DFT results

Formula & System & Theory & Remark & Result \\
\hline
amorphous mixed oxide of indium, gallium and zinc in the atomic proportions 1:3:2 & Ga atom (neighbours O at 1.85, 1.86 and 1.87 Å; H at 1.57 Å; nearest metal Ga at 3.03 Å; 1.57 Å from the defect) at interstitial H (charge -1; as H on metal; nearest metals Ga at 1.6 Å, Ga at 2.4 Å, Zn at 2.4 Å, Ga at 2.8 Å and Zn at 2.9 Å) & r2SCAN ΔSCF & not checked against measurements; a learned potential made the glass; usually not the lowest form at this charge; includes a lasting rearrangement of the glass; without the cell's charged background, about 0.2 eV higher per unit of positive charge & Ga 2p XPS binding energy shift vs. the mean over Ga atoms in the defect-free film 0.09 eV \\
bare Ir(111) slab & surface Ir atom (bonded to 9 Ir, and to Cl of the adsorbate; 0.1 Å above the adsorbate-free surface's top heavy atom; one of 2 alike) beside intact adsorbed TaCl5, coverage 0.98 per nm² & r2SCAN on r2SCAN+rVV10 geometries & - & Q_Bader of Ir (ground state) 0.09 e; Bader charge on core-ionised Ir, counting the hole's positive charge -0.07 e \\
amorphous SiO2 surface with an OH density of 4.1 nm⁻² & reaction O-H* + AlEt3 → O-AlEt2* + C2H6 (AlEt3 = triethylaluminium) at a full inhibitor layer of (dimethylamino)trimethylsilane (bound by SiMe3(NMe2) + H* → SiC3H9* + C2H7N; 2.8 per nm²), less one molecule per cell,, 1.45 nm² cell, gas at 10 Pa & transition-state theory on r2SCAN+rVV10 & not checked against measurements; one patch of a glass that a learned potential made; the slab has a lower form; with estimated vibrations & Arrhenius activation energy at 250 °C, relative to the adsorbed state 0.64 eV; log10 of the pre-exponential factor for the reaction from the adsorbed state in s⁻¹ at 250 °C 13.0; log10 of the surface reaction rate constant relative to the adsorbed state, k in s⁻¹, T = 250 °C 6.9; log10 kr (reverse reaction, kr in s⁻¹) at 250 °C -11.4; Arrhenius activation energy for product desorption into the gas phase at 250 °C 0.19 eV; log10(ν_des / s⁻¹) of the gaseous product at 250 °C 14.6 \\
alpha-quartz germanium dioxide & Si substitutional on Ge, charge 0, atom: Ge with 4 O at 1.74 to 1.76 Å, 3.1 Å from the defect & PBEsol ΔSCF on r2SCAN geometries & such values missed their lab check & Ge 2p core-level binding energy shift from the defect-free crystal 0.07 eV \\